DFT results

the reaction AlH(N(CH3)2)* → Al(N(CH3)2)* + H* on Al/Rh-terminated RhAl(110) was studied in RPBE//rev-vdW-DF2, where its ETS − EIS, with the adsorbed reactant as initial state equals 0.03 eV.
the splitting of SiCl2CH3* into CH3* and SiCl2* on the CoSi2(111) surface with silicon as the outermost layer was studied in rev-vdW-DF2 (remark: this method missed its lab check), where its ETS − EIS, with the adsorbed reactant as initial state equals 0.87 eV.
Within r2SCAN+rVV10//rev-vdW-DF2, the reaction Al(N(CH3)3)* → Al* + N(CH3)3* on Al/Co-terminated CoAl(110) (remark: the same calculation in rev-vdW-DF2 missed its lab check; the slab's lower magnetic state isn't used) is found to have an ETS − EIS, with the adsorbed reactant as initial state of 1.30 eV.
the reaction AlH2Cl* → AlH2* + Cl* on Al-terminated RuAl(100) was studied in r2SCAN+rVV10//rev-vdW-DF2 (remark: the same calculation in rev-vdW-DF2 missed its lab check), where its ETS − EIS, with the adsorbed reactant as initial state equals 0.80 eV and its apparent activation energy relative to the gas-phase reactant equals -1.90 eV.
Within optB88-vdW//rev-vdW-DF2, RuCl2(CO)2* → RuCl2(CO)* + CO* on Ru(0001) precovered with 5.9 Cl atoms/nm² (1.02 nm² surface supercell) (remark: the same calculation in rev-vdW-DF2 missed its lab check on clean surfaces' barriers; the barrier may be too high, as the path starts above the reactants' lowest state; the saddle has no imaginary mode on a rigid slab; the barrier may be too low, as DFT didn't follow the whole path; an earlier saddle may be higher) is found to have an ETS − EIS, with the adsorbed reactant as initial state of 1.18 eV and an ETS(covered) − ETS(clean), both relative to the gas phase of 2.90 eV.
the elementary reaction chain-C6* → CCCC* + C2* on NiSi(111) (Ni/Si termination) (chain-C6: a chain of bare carbon atoms) was studied in rev-vdW-DF2 (remark: this method missed its lab check; the surface itself rearranges; the saddle has no imaginary mode on a rigid slab; the barrier may be too low, as DFT didn't follow the whole path), where its ETS − EIS, with the adsorbed reactant as initial state equals 1.28 eV.
Within RPBE//rev-vdW-DF2, the reaction C2H4* → 2 CH2* on Mo(110) is found to have an ETS − EIS, with the adsorbed reactant as initial state of 0.93 eV and an apparent activation energy relative to the gas-phase reactant of -0.02 eV.
dissociation of adsorbed N2 into 2 adsorbed N atoms on Ir(211) was studied in r2SCAN+rVV10//rev-vdW-DF2 (remark: the same calculation in rev-vdW-DF2 missed its lab check; a much lower path may exist), where its ETS − EIS, with the adsorbed reactant as initial state equals 1.50 eV and its apparent activation energy relative to the gas-phase reactant equals 0.36 eV.
the reaction Ti(N(CH3)2)2Cl2* → Ti(N(CH3)2)Cl2* + N(CH3)2* on Al-terminated γ-TiAl(110) was studied in r2SCAN+rVV10//rev-vdW-DF2 (remark: the same calculation in rev-vdW-DF2 missed its lab check; the slab's lower magnetic state isn't used), where its ETS − EIS, with the adsorbed reactant as initial state equals 0.75 eV and its apparent activation energy relative to the gas-phase reactant equals -1.75 eV.
the reaction cyclo[CH(SiI)CHCHCHCH]* → cyclo[CH(Si)CHCHCHCH]* + I* on Co/Si-terminated CoSi(100) was studied in optB88-vdW//rev-vdW-DF2 (remark: the same calculation in rev-vdW-DF2 missed its lab check), where its ETS − EIS, with the adsorbed reactant as initial state equals 0.70 eV.
bond cleavage in CH3OH* yielding CH3* and OH* on a hexagonal MoSi2(10-11) surface terminated by Si atoms was studied in r2SCAN+rVV10//rev-vdW-DF2 (remark: the same calculation in rev-vdW-DF2 missed its lab check; a structure isn't fully relaxed), where its ETS − EIS, with the adsorbed reactant as initial state equals 0.77 eV and its apparent activation energy relative to the gas-phase reactant equals 0.04 eV.
Within optB88-vdW//rev-vdW-DF2, the reaction SiBrCl* → SiCl* + Br* on Si-terminated TiSi(210) (axes b < c < a) (remark: the same calculation in rev-vdW-DF2 missed its lab check) is found to have an ETS − EIS, with the adsorbed reactant as initial state of 0.08 eV.